First-principles data

formula & symmetry & system & method & remark & result \\
\hline
Mg$_2$ScZrAu$_2$Ag$_2$ & P$\bar{4}$m2 & substitutional Hf impurity at the Zr site (HfZr), 1 in 4 & AM05 & - & N(E) within ~0.4 eV of E$_F$ 0.549 states/eV per atom \\
Pd$_4$Si & Fdd2 & substitutional Ge impurity at the Si site (GeSi), 25% Ge & r2SCAN-L & - & N(E) within ~0.4 eV of E$_F$ 0.467 states/eV per atom \\
MgRhCuSn & F$\bar{4}$3m & substitutional In impurity at the Sn site (InSn), 12.5% In & PBEsol & - & N(E) within ~0.4 eV of E$_F$ 0.416 states/eV per atom \\
WV$_2$MoSe$_8$ & Cm & - & r2SCAN+D3(BJ) & - & N(E) within ~0.4 eV of E$_F$ 0.381 states/eV per atom \\
Zr$_4$Zn$_3$Al & P4/mmm & neutral Zn vacancy defect (VZn) (site 1 of 2), 32-atom cell & HSE06 & - & N(E) within ~0.4 eV of E$_F$ 0.578 states/eV per atom \\
Al$_2$AsSb & R$\bar{3}$m & neutral Al vacancy defect (VAl), 28-atom cell & GAM & - & N(E) within ~0.4 eV of E$_F$ 0.376 states/eV per atom \\
IrSn & P$\bar{3}$m1 & substitutional Y impurity at the Ir site (YIr), 1 in 18 & HSE12 & - & N(E) within ~0.4 eV of E$_F$ 0.293 states/eV per atom \\
V$_8$Mo$_3$WNi$_4$ & I4/mmm & - & r2SCAN+rVV10 & - & N(E) within ~0.4 eV of E$_F$ 1.153 states/eV per atom \\
strontium hexaferrite (SrFe$_{12}$O$_{19}$) & - & neutral O vacancy defect (VO) (site 5 of 5), 64-atom cell & r²SCAN & - & N(E) within ~0.4 eV of E$_F$ 0.320 states/eV per atom; spin polarisation near the Fermi level -53.33 %; total magnetic moment per cell 117.9 Bohr magnetons; highest spin magnetic moment among all atomic sites 4.097 Bohr magnetons \\
TaIr$_5$ & Cmmm & neutral Ir vacancy defect (VIr) (site 2 of 3), 36-atom cell & PBEsol & - & N(E) within ~0.4 eV of E$_F$ 0.723 states/eV per atom \\
In$_3$Se$_2$S$_2$ & R3m & substitutional P impurity at the S site (PS) (site 1 of 2), 1 in 8 & r2SCAN+D3(BJ)-ATM+SOC & - & N(E) within ~0.4 eV of E$_F$ 0.191 states/eV per atom \\
Y$_3$CuO & Cmcm & neutral Y on the Cu site (YCu), 30-atom cell & BEEF-vdW & - & N(E) within ~0.4 eV of E$_F$ 0.810 states/eV per atom \\
Hf$_7$TaC$_6$N$_2$ & Cm & neutral Hf vacancy defect (VHf) (site 1 of 7), 48-atom cell & r2SCAN-L & - & N(E) within ~0.4 eV of E$_F$ 0.178 states/eV per atom \\
Ta$_4$CoP & I422 & neutral P vacancy defect (VP), 24-atom cell & PBEsol & - & N(E) within ~0.4 eV of E$_F$ 0.878 states/eV per atom \\
Ag$_9$In$_2$Ga & P4/mmm & neutral Ag on the In site (AgIn), 24-atom cell & r²SCAN & - & N(E) within ~0.4 eV of E$_F$ 0.299 states/eV per atom \\
Ge$_5$Si$_5$C$_2$ & P1 & neutral Ge vacancy defect (VGe) (site 2 of 5), 48-atom cell & PBEsol & - & N(E) within ~0.4 eV of E$_F$ 0.186 states/eV per atom \\
Mo$_3$Al$_8$ & C2/m & - & HSE06 & doubtful: the average over energy may be far from the value at the Fermi level itself, and can even change the other way & N(E) within ~0.4 eV of E$_F$ 0.073 states/eV per atom \\
TaNb$_2$MoS$_8$ & Pmm2 & neutral Nb vacancy defect (VNb) (site 1 of 2), 24-atom cell & LDA (VWN) & - & N(E) within ~0.4 eV of E$_F$ 0.514 states/eV per atom \\
Hf$_5$Se$_6$Te$_4$ & Cm & - & rVV10 & - & N(E) within ~0.4 eV of E$_F$ 0.198 states/eV per atom \\
Au$_6$MgCu$_7$ & Amm2 & - & r²SCAN & - & N(E) within ~0.4 eV of E$_F$ 0.283 states/eV per atom \\
CrCo$_7$Rh & Imm2 & - & PBEsol & doubtful & N(E) within ~0.4 eV of E$_F$ 1.321 states/eV per atom; spin polarisation near the Fermi level -36.19 %; highest spin magnetic moment among all atomic sites 1.607 Bohr magnetons; mixing energy relative to CrRh$_8$ and CrCo$_8$ in the I4/mmm structure 16.30 meV per atom \\
BaIrPtGa$_2$ & P4/nmm & neutral Pt on the Ir site (PtIr), 30-atom cell & HSE06 & - & N(E) within ~0.4 eV of E$_F$ 0.357 states/eV per atom \\
Cr$_2$FePt$_9$ & P4/mmm & neutral Pt on the Fe site (PtFe), 48-atom cell & mBEEF & - & N(E) within ~0.4 eV of E$_F$ 0.999 states/eV per atom; spin polarisation near the Fermi level 33.69 %; total magnetic moment per cell 38.44 Bohr magnetons; highest spin magnetic moment among all atomic sites 3.581 Bohr magnetons \\
Ca$_4$MgAu & F$\bar{4}$3m & - & r²SCAN & - & N(E) within ~0.4 eV of E$_F$ 0.860 states/eV per atom \\
IrAg2CuAl4 & P3m1 & neutral O interstitial, 32-atom cell & PBEsol & - & N(E) within ~0.4 eV of E$_F$ 0.271 states/eV per atom \\
MgSc$_2$CSn & P2/m & - & r2SCAN+D3(BJ)-ATM+SOC & - & N(E) within ~0.4 eV of E$_F$ 0.152 states/eV per atom \\
MnFe$_2$Al & Fm$\bar{3}$m & substitutional Zn impurity at the Mn site (ZnMn), 1 in 8 & rev-vdW-DF2 & not the ground state & N(E) within ~0.4 eV of E$_F$ 1.560 states/eV per atom; spin polarisation near the Fermi level 3.16 %; total magnetic moment per cell 38.08 Bohr magnetons; highest spin magnetic moment among all atomic sites 2.269 Bohr magnetons \\
Co$_5$NiAl$_2$ & Amm2 & - & WC & - & N(E) within ~0.4 eV of E$_F$ 1.204 states/eV per atom; spin polarisation near the Fermi level -61.77 %; highest spin magnetic moment among all atomic sites 1.268 Bohr magnetons \\
Ti$_2$GaC MAX phase & P6$_3$/mmc & substitutional Ta impurity at the Ti site (TaTi), 1 in 16 & r2SCAN+SOC & - & N(E) within ~0.4 eV of E$_F$ 0.345 states/eV per atom \\
Mo$_3$Re$_2$S$_7$Te$_3$ & Cm & - & rVV10 & - & N(E) within ~0.4 eV of E$_F$ 0.227 states/eV per atom \\
Zn$_3$Al & P4/mmm & neutral Zn on the Al site (ZnAl), 32-atom cell & SOGGA & - & N(E) within ~0.4 eV of E$_F$ 0.292 states/eV per atom \\
ScAgCuAl & F$\bar{4}$3m & neutral Ag on the Al site (AgAl), 32-atom cell & vdW-DF-cx & - & N(E) within ~0.4 eV of E$_F$ 0.444 states/eV per atom \\